Computed values

According to PBEsol, AgMnTe4Ti in Imma has an enthalpy of formation of -0.30 eV per atom.
At the SevenNet-l3i5 (machine-learned potential) level, Al3IrNb2 in P6_3/mmc shows an enthalpy of formation of -0.64 eV per atom.
According to r2SCAN, N2V2WZr in I-4m2 has an enthalpy of formation of -0.90 eV per atom.
According to rSCAN, ZrSnPtSe6 in P3m1 (remark: doubtful: it includes the strain energy of another functional's geometry) has an enthalpy of formation of -0.80 eV per atom.
According to LDA, Cu6GeSn in P4/mmm (remark: doubtful: it includes the strain energy of another functional's geometry) has an enthalpy of formation of 0.02 eV per atom.
According to PET-OMat-S (machine-learned potential), Be4SeTe4Zn in Imm2 has an enthalpy of formation of -0.44 eV per atom.
At the r2SCAN+rVV10 level, Mo2O8Ta in P-3m1 shows an enthalpy of formation of -2.38 eV per atom.
According to vdW-DF2, CoGaGe in P4/nmm (remark: doubtful: it includes the strain energy of another functional's geometry) has an enthalpy of formation of 0.10 eV per atom.
At the HSE06 level, Ca5S4Se in C2/m shows an enthalpy of formation of -2.28 eV per atom.
At the LDA level, AlCoNiTa in F-43m shows an enthalpy of formation of -0.48 eV per atom.
According to RPA@PBEsol, GeRu3 in Pm-3m (remark: doubtful: it includes the strain energy of another functional's geometry) has an enthalpy of formation of 0.21 eV per atom.
At the PBEsol level, TaCoSn in P-62m shows an enthalpy of formation of -0.08 eV per atom.
According to LDA, Au2S4SnZn in I-42m has an enthalpy of formation of -0.27 eV per atom.
According to r2SCAN, CaHf2Pt3 in P4/mmm has an enthalpy of formation of -1.11 eV per atom.
At the PBEsol level, BeZn3S3Se in Cm shows an enthalpy of formation of -0.80 eV per atom.
According to OFR2, Al2AsIn2P5 in I-4m2 has an enthalpy of formation of -0.25 eV per atom.
According to HSE06, Sb4Te3 in R-3m has an enthalpy of formation of -0.08 eV per atom.
At the HSE06 level, GePtTa in Pnma shows an enthalpy of formation of -0.57 eV per atom.
According to LDA, Bi2CN2O2 in P6_3/mmc (remark: doubtful: it includes the strain energy of another functional's geometry) has an enthalpy of formation of -0.66 eV per atom.
At the PET-MAD-S 1.6 (machine-learned potential) level, InGa3P3Sb in P3m1 shows an enthalpy of formation of -0.34 eV per atom.
According to PBEsol, Cr3Rh4 in I4/mmm has an enthalpy of formation of -0.03 eV per atom.
According to MS0, Hg2SSnTe2 in C2/m (remark: doubtful: it includes the strain energy of another functional's geometry) has an enthalpy of formation of -0.16 eV per atom.
At the PBEsol level, Fe2Se4Zn in C2/m shows an enthalpy of formation of -0.27 eV per atom.
At the r2SCAN+D3(BJ) level, BiLiO2 in P2_1/m shows an enthalpy of formation of -1.65 eV per atom.
According to PBEsol, PtHg5 in P-62m has an enthalpy of formation of 0.10 eV per atom.
At the SCAN level, Fe5In in P-3m1 shows an enthalpy of formation of 0.03 eV per atom.
According to r2SCAN, AgAlO5Sc2 in P3m1 (remark: doubtful: it includes the strain energy of another functional's geometry) has an enthalpy of formation of -2.79 eV per atom.
According to HSE06, HgMgS2 in P3m1 has an enthalpy of formation of -0.87 eV per atom.
According to LDA, Cd2Fe3Zn in P4/mmm has an enthalpy of formation of 0.26 eV per atom.
At the HSE06 level, N3PZn2 in Cmc2_1 (remark: doubtful: it includes the strain energy of another functional's geometry) shows an enthalpy of formation of -0.52 eV per atom.
At the PBEsol level, WCr4Mo2 in R-3m shows an enthalpy of formation of 0.08 eV per atom.
According to LDA, BaSrO2 in P4/mmm has an enthalpy of formation of -2.97 eV per atom.